1. IrRu3V4 (space group No. 47): r2SCAN mean Bader basin volume (V) 9.2 Å³, mean Bader basin volume (Ru) 17.5 Å³, mean Bader basin volume (Ir) 19.5 Å³
2. paraelectric Sn2P2S6: r2SCAN mean Bader basin volume (Sn) 23.9 Å³, mean Bader basin volume (P) 10.9 Å³, mean Bader basin volume (S) 28.5 Å³
3. ZnRh6Ni8 (space group No. 2): r2SCAN mean Bader basin volume (Ni) 10.7 Å³, mean Bader basin volume (Rh) 14.6 Å³, mean Bader basin volume (Zn) 10.4 Å³
4. LaMg2PtAu (space group I4mm): r2SCAN mean Bader basin volume (La) 22.7 Å³, mean Bader basin volume (Mg) 6.8 Å³, mean Bader basin volume (Pt) 36.7 Å³, mean Bader basin volume (Au) 37.0 Å³
5. Co3Rb2Se4 (space group No. 69): r2SCAN+rVV10 mean Bader basin volume (Rb) 26.5 Å³, mean Bader basin volume (Co) 14.6 Å³, mean Bader basin volume (Se) 29.1 Å³
6. AlGaTh (space group No. 187): r2SCAN mean Bader basin volume (Th) 25.6 Å³, mean Bader basin volume (Ga) 27.9 Å³, mean Bader basin volume (Al) 14.7 Å³
7. TlNiTeO6 (space group P42nm): r2SCAN+U mean Bader basin volume (Tl) 14.5 Å³, mean Bader basin volume (Ni) 8.3 Å³, mean Bader basin volume (Te) 8.8 Å³, mean Bader basin volume (O) 12.6 Å³
8. SnZrSe3 (space group No. 12): r2SCAN+rVV10 mean Bader basin volume (Zr) 13.7 Å³, mean Bader basin volume (Sn) 28.7 Å³, mean Bader basin volume (Se) 32.6 Å³
9. SnLa2Se (space group No. 141): r2SCAN+rVV10 mean Bader basin volume (La) 24.6 Å³, mean Bader basin volume (Sn) 43.3 Å³, mean Bader basin volume (Se) 35.3 Å³
10. FeCoB (space group Pmma): r2SCAN mean Bader basin volume (Fe) 9.2 Å³, mean Bader basin volume (Co) 10.1 Å³, mean Bader basin volume (B) 7.9 Å³
11. CoH10As4O16 (space group No. 2): r2SCAN+U+rVV10 mean Bader basin volume (Co) 9.2 Å³, mean Bader basin volume (H) 1.5 Å³, mean Bader basin volume (As) 7.8 Å³, mean Bader basin volume (O) 16.3 Å³
12. TiCuIn2 (space group P4/mmm): r2SCAN mean Bader basin volume (Ti) 12.2 Å³, mean Bader basin volume (Cu) 16.5 Å³, mean Bader basin volume (In) 21.2 Å³
13. Mn2VF8 (space group I-42m): r2SCAN+U mean Bader basin volume (Mn) 9.5 Å³, mean Bader basin volume (V) 6.7 Å³, mean Bader basin volume (F) 12.2 Å³
14. C8H9BrN2O (space group P21): r2SCAN+rVV10 mean Bader basin volume (C) 9.9 Å³, mean Bader basin volume (H) 5.2 Å³, mean Bader basin volume (O) 16.6 Å³, mean Bader basin volume (N) 14.3 Å³, mean Bader basin volume (Br) 33.3 Å³
15. Sc6Se5 (space group C2/m): r2SCAN mean Bader basin volume (Sc) 14.4 Å³, mean Bader basin volume (Se) 29.5 Å³
16. OsScLi4O6 (space group No. 5): r2SCAN mean Bader basin volume (Li) 3.0 Å³, mean Bader basin volume (Sc) 8.0 Å³, mean Bader basin volume (Os) 10.7 Å³, mean Bader basin volume (O) 13.7 Å³
17. TaTi8 (space group No. 139): r2SCAN mean Bader basin volume (Ti) 15.7 Å³, mean Bader basin volume (Ta) 30.3 Å³
18. Al3Pt4TiY2 (space group No. 115): r2SCAN mean Bader basin volume (Y) 15.6 Å³, mean Bader basin volume (Ti) 10.7 Å³, mean Bader basin volume (Pt) 30.4 Å³, mean Bader basin volume (Al) 7.1 Å³
19. Sc5CN4 (space group I4/m): r2SCAN mean Bader basin volume (Sc) 8.8 Å³, mean Bader basin volume (C) 15.7 Å³, mean Bader basin volume (N) 14.2 Å³
20. Sn4Pd3NiLa2 (space group No. 115): r2SCAN mean Bader basin volume (La) 23.4 Å³, mean Bader basin volume (Ni) 17.2 Å³, mean Bader basin volume (Pd) 22.6 Å³, mean Bader basin volume (Sn) 22.7 Å³
21. RuCo3Sr2Ge4 (space group No. 115): r2SCAN mean Bader basin volume (Sr) 17.9 Å³, mean Bader basin volume (Co) 14.7 Å³, mean Bader basin volume (Ru) 19.6 Å³, mean Bader basin volume (Ge) 20.6 Å³
22. FrCl3 (space group No. 62): r2SCAN+rVV10 mean Bader basin volume (Fr) 41.3 Å³, mean Bader basin volume (Cl) 30.8 Å³
23. SnPdCe (space group No. 62): r2SCAN mean Bader basin volume (Ce) 22.0 Å³, mean Bader basin volume (Pd) 23.9 Å³, mean Bader basin volume (Sn) 25.4 Å³
24. UTlRb2Te4 (space group No. 10): r2SCAN+rVV10 mean Bader basin volume (Rb) 30.6 Å³, mean Bader basin volume (Tl) 29.6 Å³, mean Bader basin volume (U) 23.1 Å³, mean Bader basin volume (Te) 49.2 Å³
25. C11H11NO3 (space group No. 2): r2SCAN+rVV10 mean Bader basin volume (C) 8.9 Å³, mean Bader basin volume (H) 6.3 Å³, mean Bader basin volume (O) 17.1 Å³, mean Bader basin volume (N) 13.3 Å³
26. AuHfSi (space group No. 12): r2SCAN mean Bader basin volume (Hf) 14.2 Å³, mean Bader basin volume (Au) 21.3 Å³, mean Bader basin volume (Si) 15.5 Å³
27. Fe3VTi2 (space group No. 123): r2SCAN mean Bader basin volume (Ti) 10.2 Å³, mean Bader basin volume (V) 10.9 Å³, mean Bader basin volume (Fe) 16.2 Å³
28. IrLa2Rb2O7 (space group No. 167): r2SCAN mean Bader basin volume (Rb) 22.0 Å³, mean Bader basin volume (La) 18.9 Å³, mean Bader basin volume (Ir) 10.4 Å³, mean Bader basin volume (O) 14.0 Å³
29. SrTiO3 (space group P21/m): r2SCAN mean Bader basin volume (Sr) 18.3 Å³, mean Bader basin volume (Ti) 7.9 Å³, mean Bader basin volume (O) 18.2 Å³
30. BeRu2Ta (space group No. 225): r2SCAN mean Bader basin volume (Ta) 12.4 Å³, mean Bader basin volume (Ru) 19.3 Å³, mean Bader basin volume (Be) 3.2 Å³
31. SnZnTeO6 (space group No. 150): r2SCAN mean Bader basin volume (Zn) 9.2 Å³, mean Bader basin volume (Sn) 9.9 Å³, mean Bader basin volume (Te) 8.4 Å³, mean Bader basin volume (O) 12.7 Å³
32. Pd2SrGeSi (space group No. 107): r2SCAN mean Bader basin volume (Sr) 17.7 Å³, mean Bader basin volume (Pd) 20.5 Å³, mean Bader basin volume (Ge) 19.9 Å³, mean Bader basin volume (Si) 17.1 Å³